Formula, Symmetry, Case, Functional, Result
MoRh₂Al intermetallic, "P4/mmm, no. 123", -, RPA@r2SCAN, ΔE_f -0.62 eV per atom
yttrium palladium antimonide YPd₆Sb, "P4/mmm, no. 123", -, PBEsol, compression modulus 162 GPa
ZrV₄W intermetallic, "F4̄3m, no. 216", at a pressure of 6 GPa, HISS, mean density of states in a window of roughly ±0.2 eV centred on E_F 0.923 states/eV per atom
Ba₂Zn₄Al₂SiGe, "Amm2, no. 38", "ε = -2.25% along [001], all other strain components zero", r2SCAN+SOC, mean density of states in a window of roughly ±0.2 eV centred on E_F 0.363 states/eV per atom; energy relative to the unstrained structure 3.338 meV per atom; longitudinal stress in uniaxial tension (+) or compression (−) -2.326 GPa
TaPt₅ intermetallic, "C2/m, no. 12", +1.5% isotropic strain within the (001) plane, r2SCAN, lowest q = 0 optical phonon frequency ν_opt (minus sign if imaginary) 92.52 cm⁻¹
tin germanide SnGe₄, "R3m, no. 160", -, PBEsol, lowest q = 0 optical phonon frequency ν_opt (minus sign if imaginary) 36.13 cm⁻¹
Cd3Al3Sb2AsSe3, Cm, -, PET-MAD-S 1.6 (machine-learned potential), volume per atom 27.8 Å3/atom
molybdenum gold carbide Mo₂AuC, "R3̄m, no. 166", -, SOGGA, volume per atom 13.5 Å3/atom
Ti2PdTe3Se3, R3, -, evGW@r2SCAN, calculated band-gap energy 0.46 eV
barium indium phosphide BaIn₂P₂, "R3̄m, no. 166", -, r2SCAN, ΔE_f -0.76 eV per atom
lithium indium gallium selenide Li₂InGaSe₄, "I4̄2m, no. 121", -, PBEsol, ΔE_f -0.85 eV per atom
sodium aluminum sulfide NaAlS₂, "P4̄m2, no. 115", -, PBEsol, ΔE_f -1.15 eV per atom